formula  space group  theory  direct absorption edge (α = 1 μm⁻¹) [eV]  calculated offset of the absorption onset above the band gap [eV]  direct absorption edge (α = 10 μm⁻¹) [eV]  α at 589 nm (direct transitions only) [per μm]  ideal solar cell efficiency for a 0.5 μm thick absorber with direct absorption only [%]
Al4 Ba1 O12 Sb2  #87  r²SCAN shifted to the HSE06 gap  5.97  0.51  6.46  0.00  0.0
Rb3Ca2NpO6 (rubidium calcium neptunium oxide)  #12  r²SCAN shifted to the HSE06 gap  3.39  0.32  5.50  0.00  1.0
I1 O6 Sr1 Y1  #163  r²SCAN shifted to the HSE06 gap  5.12  0.52  5.54  0.00  0.0
beta-dipotassium chromate  -  r²SCAN shifted to the HSE06 gap  4.57  0.05  4.63  0.00  0.0
CsTlTcCl6  P-31c  r²SCAN+rVV10 shifted to the HSE06 gap  3.03  0.06  3.10  0.00  3.6
RbTlV2Cl8  R-3  r²SCAN+U+rVV10 shifted to the HSE06 gap  3.42  0.03  3.55  0.00  1.6
thortveitite-type Mg2As2O7  C2/m  r²SCAN shifted to the HSE06 gap  5.58  0.06  6.71  0.00  0.0
CsLiMnCl4 (cesium lithium manganese chloride)  #11  r²SCAN+U+rVV10 shifted to the HSE06 gap  5.55  0.07  6.57  0.00  0.0
Ba1 I4 O12 Pd1  #1  r²SCAN shifted to the HSE06 gap  3.95  0.09  4.94  0.00  0.0
C10H6O4  Fdd2  r²SCAN+rVV10 shifted to the HSE06 gap  3.28  0.40  3.49  0.00  2.0
C16H11N2OP  #2  r²SCAN+rVV10 shifted to the HSE06 gap  4.14  0.20  4.37  0.00  0.0
C2HN3PbS  Pbca  r²SCAN+rVV10 shifted to the HSE06 gap  3.16  0.07  3.95  0.00  3.1
At1 H5 Sr3  #63  r²SCAN shifted to the HSE06 gap  3.84  0.62  4.18  0.00  0.2
NaInSn2Br6 (sodium indium tin bromide)  #1  r²SCAN+rVV10 shifted to the HSE06 gap  3.28  0.13  3.58  0.00  2.3
KMgInBr6 (potassium magnesium indium bromide)  #163  r²SCAN+rVV10 shifted to the HSE06 gap  4.16  0.05  4.40  0.00  0.0
CuZn(OH)3Cl  P21/m  r²SCAN+rVV10 shifted to the HSE06 gap  4.46  0.42  4.53  0.00  0.0